crystal	system	functional	remark	result
Q³ α-cristobalite SiO2(101) surface (4.9 SiOH nm⁻²)	band of the O-H stretch of OH bonded to Hf and Si (one mode per cell) at the reacting site before the step Hf-O-H* + SiH3(NiPr2) → Hf-O-SiH3* + HNiPr2 (earlier: HfCl4 binds at O-H and loses Cl as HCl, then H2O replaces the grafted group's Cl with OH, releasing HCl (three times)), 1.6 nm² cell	rev-vdW-DF2	such values missed their lab check in r2SCAN+rVV10	harmonic wavenumber 3574 cm-1
scission of surface-bound CH3CCHCC into surface-bound CH3CCH and C2 on Mo(321)	-	harmonic transition-state theory on rev-vdW-DF2	this method missed its lab check on barriers; the barrier may be far too high, as the path may not begin at the reactant's lowest pose	log10 of the forward rate constant in s⁻¹ (200 °C) 6.1; log10 of the forward rate constant in s⁻¹ (300 °C) 7.3; log10 of the forward rate constant in s⁻¹ (400 °C) 8.1; log10 of the backward rate constant in s⁻¹ (300 °C, per site at unit coverages) 1.2
layer of atomic H on the Al/Ir-terminated IrAl(110) surface	9.8 H atoms/nm²	rev-vdW-DF2	this method missed its lab check on pure metals	mean adsorption energy per H atom (H taken from gaseous ½ H2, negative if exothermic) -0.58 eV
amorphous 2:2:1 indium-gallium-zinc oxide	Ga atom (bonded to 4 O at 1.82 to 2.00 Å), defect-free, quenched sample 5	HSE06 on r2SCAN geometries	such values missed their lab check; a learned potential made the glass	quadrupole coupling C_Q of ⁷¹Ga 26.0 MHz
H atom transfer from adsorbed CH2CHCHC to the Si-terminated Mo3Si(110) surface, leaving CHCHCHC*	-	harmonic transition-state theory on r2SCAN+rVV10//rev-vdW-DF2	the same calculation in rev-vdW-DF2 missed its lab check on barriers	log10 of the forward rate constant in s⁻¹ (200 °C) 5.1; log10 of the forward rate constant in s⁻¹ (300 °C) 6.4; log10 of the forward rate constant in s⁻¹ (400 °C) 7.4; log10 of the backward rate constant in s⁻¹ (300 °C, per site at unit coverages) 7.7
a free-standing (101) film of 6 cation layers cut from polar orthorhombic (Pca21) HfO2	polar axis c, with 3 H2O taken up on each face and 1 × (H⁺ taken off on the positive face and H⁺ added on the negative face) per 36 Å² cell	HSE06 on r2SCAN+rVV10 geometries	not checked against measurements	surface energy (mean of both faces, relative to the crystal and free H2O at 0 K) 0.0 J/m²; energy relative to the bulk monoclinic (P21/c) phase and free H2O at 0 K 59.2 meV per cation; energy of the crystal that it was cut from relative to the bulk monoclinic (P21/c) phase 72.4 meV per cation; energy change from the bare film (per cell, taking up H2O, negative if favorable) -8.908 eV
gas-phase dissociative electron attachment e⁻ + Nb(NtBu)(NEt2)3 → Nb(NEt2)3 + NtBu⁻	-	PBE0-D3(BJ)//ωB97X-D3(BJ)	not checked against measurements	thermochemical threshold energy at 0 K 5.29 eV
CHCHCH* dissociation into C2H2* and CH* on the Al/Rh-terminated RhAl(110) surface	-	rev-vdW-DF2	this method missed its lab check; the saddle has no imaginary mode on a rigid slab; the barrier may be too low, as DFT didn't follow the whole path	activation barrier from the adsorbed reactant 1.21 eV
amorphous 2:1:3 indium-gallium-zinc oxide	Zn atom (neighbours O at 1.92, 1.99 and 2.00 Å; nearest metal Zn at 2.80 Å; 3.41 Å from the defect) at an O vacancy (charge +2; the missing O was bonded to 2 In, 1 Ga and 1 Zn; nearest metals In at 2.2 Å, Ga at 2.3 Å, In at 2.3 Å, Zn at 2.9 Å and Zn at 3.4 Å)	LAK ΔSCF on r2SCAN geometries	not checked against measurements; a learned potential made the glass; includes a lasting rearrangement of the glass; without the cell's charged background, about 0.2 eV higher per unit of positive charge	core-level Zn 2p binding-energy shift (relative to its element's mean in the defect-free film) 0.77 eV
amorphous gallium-zinc oxide (1:1 Ga:Zn)	O atom (bonded to 2 Ga and 1 Zn; 2.65 Å from the defect) at an O vacancy (charge 0; the missing O was bonded to 1 Ga and 2 Zn; nearest metals Ga at 1.4 Å, Zn at 1.6 Å, Zn at 2.2 Å, Ga at 3.1 Å and Ga at 3.5 Å)	HSE06 on r2SCAN geometries	such values missed their lab check; a learned potential made the glass	quadrupole coupling C_Q of ¹⁷O 5.40 MHz
surface-bound Mo(NH2)Cl5 on (001)-oriented, Mo/N-terminated beta-phase Mo2N	-	rev-vdW-DF2	-	shortest bond from adsorbate Mo to surface Mo 3.46 Å; shortest bond from adsorbate Cl to surface Mo 2.40 Å; shortest bond from adsorbate N to surface Mo 2.11 Å; longest Mo-Cl bond length within the adsorbate 2.59 Å; Mo-N bond length within the adsorbate 2.15 Å; N-H bond length within the adsorbate 1.03 Å
substitutional Si on the Al site at the Al3Sc(111)/Ru(0001) coincidence interface	one solute atom per 0.87 nm², matched at 3:13 surface cells, rotated by 16.1°, Ru strained by 2.7% and 2.7%	r²SCAN	this method missed its lab check; an idealized interface, with no sites tried inside the Ru; the conductor would break within itself first	Rice-Wang change in the work of separation per solute atom (negative if embrittling) (solute on the Ru fracture surface) 0.02 eV; change in the work of separation per area (solute on the Ru fracture surface) 0.00 J/m²
gas-phase dissociative ionization e⁻ + CH2Ph → C7H6⁺ (SMILES [CH]c1ccccc1) + H + 2 e⁻	parent molecule: benzyl radical	ωB97M-V//ωB97X-D3(BJ)	not checked against measurements	thermochemical threshold energy at 0 K 12.10 eV
bare W(110) surface	reaction Mo(C6H6)2 → C12H11Mo* + H* (by C-H scission) at a full inhibitor layer of (dimethylamino)trimethylsilane (bound by SiMe3(NMe2) → SiC5H14N* + ½ H2; 2.0 per nm²), 1.48 nm² cell	optB88-vdW//r2SCAN+rVV10	not checked against measurements; the inhibitors move aside, over an unknown barrier	activation barrier (from the adsorbed state) 1.92 eV
gaseous SnFCl2	name: dichlorofluorotin	PBE0-D3(BJ)//ωB97X-D3(BJ)	not checked against measurements	vertical ionization energy 10.01 eV; adiabatic ionization energy 9.07 eV; vertical electron affinity 3.28 eV; adiabatic electron affinity 4.00 eV; anion vertical detachment energy 4.44 eV
bare RuAl(110)	C atom (in C4H9S; bonded to 3 H and C) of reacted BuSH (split into C4H9S (on Ru) and H (on Ru)), coverage 1.00 per nm²	r2SCAN+rVV10	other products may be lower	shortest bond length C-H 1.09 Å; longest bond length C-H 1.10 Å; bond length C-C 1.52 Å; height above the adsorbate-free surface's top heavy atom 3.6 Å